| Formula | Symmetry | System | Method | Remark | Result | experimental value |
|---|---|---|---|---|---|---|
| LiKSTe4 | No. 82 | - | DFT (PBEsol) | doubtful: it relaxed to a cell whose proportions differ from the given one's by over 8% | volume 34.0 Å³ per atom | - |
| SnGeSb2Te5 | R3m | - | r²SCAN+rVV10 | without LO-TO splitting | highest zone-center phonon 175 cm⁻¹ | - |
| Ba2LaPt3Sn3 | R32 | - | HSEsol | - | volume 26.8 Å³ per atom | - |
| InGa3AsSb3 | P3m1 | on the lattice of InGa3PSb3 | DFT (PBEsol) | - | lowest optical phonon at the zone centre (negative if imaginary) 27.30 cm⁻¹ | - |
| B3 aluminum arsenide | - | +1.5% shear, axes [001] and [110] | DFT (PBEsol) | - | lowest optical phonon at the zone centre (negative if imaginary) 351.4 cm⁻¹; mean lattice thermal conductivity at 300 K 74.02 W/(m K); mean lattice thermal conductivity at 300 K with a single isotope of each element 74.02 W/(m K) | unstrained AlAs (zincblende, F-43m): thermal conductivity = 0.8 W/(cm K) |
| V4Ta | No. 166 | - | r²SCAN+SOC | - | theoretical band gap 0.00 eV | - |
| BaAu2Te2 | No. 139 | - | PET-OMat-S+D3(BJ) (machine-learned potential) | - | formation energy -0.59 eV per atom | - |
| Ba2BiSbO6 | R-3 | +2% biaxial strain in the (0001) plane, other dimensions held | PBEsol+D3(BJ) | - | energy relative to the unstrained cell 11.67 meV/atom; mean in-plane stress, positive in tension 5.686 GPa | - |
| Sc2NiZnSi2 | No. 25 | - | r²SCAN+rVV10 | - | theoretical band gap 0.00 eV | - |
| HfTi2Fe | Immm | - | r2SCAN meta-GGA | - | density 8.498 g/cm³; mean distance to the nearest neighbour 2.587 Å; lattice constant a 3.070 Å; lattice constant b 4.525 Å; lattice constant c 9.286 Å; mean distance from the Fe site to its 8 nearest neighbours 2.636 Å | - |
| W2MoGeC4 | P3m1 | - | DFT (PBEsol) | - | volume 12.4 Å³ per atom | - |
| high-temperature barium metasilicate | - | - | DFT (PBEsol) | without LO-TO splitting | highest zone-center phonon 1007 cm⁻¹ | - |